compound  symmetry  functional  remark  formation energy from the elements [eV per atom]  measured
Zr3Hf3C4  No. 156  DFT (r2SCAN)  -  -0.9  -
Er2Ni3Si5  Ibam  DFT (PBE)  -  -0.8  -
Si3GeO8  No. 3  DFT (PBEsol)  -  -2.5  -
ScHF2  No. 123  DFT (PBEsol)  -  -2.7  -
PtFe2Ir  No. 123  SevenNet-l3i5 (machine-learned potential)  -  -0.1  -
Hf2RuNiSi2  R-3m  DFT (r2SCAN)  doubtful: it includes the strain energy of another functional's geometry  -0.4  -
NbTaP2  No. 5  PET-OMat-S (machine-learned potential)  -  -1.0  -
MoReS2Se2  No. 156  r2SCAN+rVV10  doubtful: it includes the strain energy of another functional's geometry  -0.6  -
AlMoCo2  No. 225  DFT (PBE)  -  -0.2  -
B3 magnesium selenide  -  DFT (PBEsol)  -  -1.2  MgSe (phase not stated): formation enthalpy = -272.9 kJ/mol, or -1.414 eV/atom
BeBr2  P3121  SevenNet-l3i5 (machine-learned potential)  -  -1.1  BeBr2 (Ibam): formation enthalpy = -353.7 kJ/mol (298 K)
CaSr3HF7  No. 38  DFT (PBE)  doubtful: it includes the strain energy of another functional's geometry  -3.5  -
RhRu  No. 221  SCAN  doubtful  0.5  -
VNbN2  No. 156  PET-OMAD-S (machine-learned potential)  -  -0.9  -
Bi2AuAgBa2  No. 187  DFT (PBE)  doubtful: it includes the strain energy of another functional's geometry  -0.7  -
CsCl-type lithium bromide  -  DFT (PBEsol)  -  -1.4  LiBr (NaCl type, Fm-3m): formation enthalpy = -83.9 kcal/mol (298 K)